RPBE on r2SCAN geometries predicts that Zr dissolved in Mo3Si (Pm-3n) (chemical-potential range limited by precipitation of the pure elements or by vacancies forming spontaneously, without other compounds as competing phases) (remark: the same calculation in r2SCAN missed its lab check) has an equilibrium Ea for Mo-vacancy-assisted diffusion from the ground-state site, Mo-rich of 4.83 eV and an activation energy for Mo-vacancy-mediated diffusion at equilibrium under Si-rich conditions, referenced to the most stable site of 4.42 eV.
RPBE on r2SCAN geometries gives Sb dissolved in Mo3Al (Pm-3n) (chemical-potential range limited by precipitation of the pure elements or by vacancies forming spontaneously, without other compounds as competing phases) (remark: the same calculation in r2SCAN missed its lab check; this route is in doubt) an equilibrium Ea for Mo-vacancy-assisted diffusion from the ground-state site, Mo-rich of 7.04 eV and an activation energy for Mo-vacancy-mediated diffusion at equilibrium under Al-rich conditions, referenced to the most stable site of 5.50 eV.